Calculated properties

crystal & symmetry & system & method & remark & closest selenium–zirconium distance, charge state -1 [Å] & Δr(Se) from the lattice site, q = -1 [Å] & closest selenium–zirconium distance, charge state -2 [Å] & Δr(Se) from the lattice site, q = -2 [Å] \\
\hline
HfZrO4 & P21 & Se on O's site, an ordered alloy, on the 2a site with 2 Zr + 1 Hf + 1 O neighbours at a mean 2.21 Å & DD-RSH-CAM & this charge state isn't settled & 2.43 & 0.45 & 2.44 & 0.34 \\